Calculated properties

## CoNiGeSi (010) surface in No. 26, thickness t = 5.8 Å
SevenNet-l3i5 (machine-learned potential) results
γ_surf: 1.61 J/m^2

## CoAuSi2 in No. 31
PBEsol results
remark: doubtful: it includes the strain energy of another functional's geometry
E_f: -0.22 eV atom⁻¹

## In2Al2AsP2Sb in No. 6
PET-OMAD-S (machine-learned potential) results
K0: 61 GPa

## Hf2TiN3 in No. 71
PBEsol results
DOS within ~0.2 eV of EF: 0.370 states/eV per atom

## CuAu-ordered Ga2AsP
PBE results
Hill shear modulus: 45.64 GPa
polycrystalline Young's modulus (Hill): 112.0 GPa
Γ-point frequency of the computational cell's topmost phonon branch: 331.5 cm^-1
mixing energy relative to GaAs and GaP in the F-43m structure: 9.504 meV/atom
Voigt-Reuss-Hill Poisson ratio ν_VRH: 0.227
longitudinal sound speed in the polycrystalline material: 5.311 km/s

## rutile VO2 (100) surface in No. 136, thickness t = 11.3 Å
LDA results
magnetic moment: 0.31 μB/atom

## BaPbSO6 (110) surface in No. 216, thickness t = 5.9 Å
PBEsol results
remark: doubtful: the cells may differ in a second way, such as a distortion that only some of them made, so their differences needn't come from the stated change
electron work function: 3.75 eV

## WFe2B3 in No. 38
PBE results
cell parameter a: 8.891 Å
cell length b: 3.058 Å
cell parameter along the c axis: 7.938 Å

## chalcopyrite CuAlS2 (110) surface, thickness t = 9.4 Å
PBE+D3 results
calculated minimum direct band gap: 1.731 eV
experiment: bulk CuAlS2 (chalcopyrite, I-42d): band gap 3.49 eV (direct)

## Sn3S5Se in No. 156, neutral V(S) defect (site 1 of 5), pure-element reservoirs, 36-atom supercell
PBE+D3 results
remark: doubtful: it includes the strain energy of another functional's geometry
defect formation enthalpy ΔHf: 1.60 eV

## sulvanite Cu3NbS4, Ir(Nb) defect, 1/4 substitution
PBEsol results
cell parameter a: 5.428 Å
mean dopant–neighbour distance over the 4 closest atoms: 2.248 Å
atomic volume change ΔΩ/Ω0: 0.354 %

## CsKBa4As2Br4 in No. 44
PBE results
average nearest-neighbor distance around K (CN = 6): 3.436 Å